Simulation summary

We ran LDA (rigid bands) on the H/Si5/H stack (1% compressive strain, 1.5E13 electrons/cm²) and found that its Stark-induced change in the band gap is -46 meV. We ran LDA (charged gate) on CH3|Si4|CH3 with 5.5×10¹² electrons per cm² and found that its Stark-induced change in the band gap is -33 meV, its gate voltage is 1.75 V and its capacitive equivalent thickness is 1.77 nm.